A Zn atom (bonded to 4 O; 2.44 Å from the defect) at interstitial H (charge -1; as a hydroxyl; nearest metals Zn at 2.4 Å, Zn at 2.4 Å, Zn at 2.4 Å, Ga at 2.9 Å and Zn at 2.9 Å) in amorphous Ga-Zn-O with Ga:Zn = 1:5 was studied in r²SCAN (remark: such values missed their lab check; a learned potential made the glass; metals trap two of the electrons, and in HSE06 such forms are almost never as stable as charge +1), where its ⁶⁷Zn quadrupolar coupling constant C_Q equals 16.7 MHz and its EFG asymmetry parameter η equals 0.66.
Interstitial Mg diffusion in ZrSiO4 (I4_1/amd) (path: the lowest for long-range travel along one line, charge +2) was studied in GGA-PBEsol (remark: not checked against measurements), where its migration energy equals 0.29 eV, its activation volume for migration (positive when the barrier increases with pressure) equals 1.4 Å3, its slope of migration energy vs. tensile biaxial strain in the (001) plane equals -50 meV/% and its strain derivative of the migration barrier for uniaxial stress along [100] (tensile strain positive) equals -24 meV/%.
F on the As site (F_As) in In3AlAs4 (P-43m) (ordered alloy, chemical potentials referenced to the elemental phases) was studied in r²SCAN+rVV10 with HSE06 band edges (remark: not checked against measurements), where its defect formation enthalpy with the Fermi energy at midgap equals -2.21 eV and its energetically most favorable charge state, Fermi level halfway between VBM and CBM equals 0.00 e.
Within HSE06 on r²SCAN geometries, a Ga atom (bonded to 4 O; 3.13 Å from the defect) at interstitial H (charge -1; as H on metal; nearest metals Zn at 1.7 Å, Zn at 1.9 Å, In at 2.2 Å, Ga at 2.7 Å and Ga at 3.1 Å) in amorphous InGaZnO4 (cooled at 3 K/ps) (remark: such values missed their lab check; a learned potential made the glass; usually not the lowest form at this charge; includes a lasting rearrangement of the glass) is found to have a ⁷¹Ga NMR quadrupolar coupling parameter C_Q of 14.8 MHz.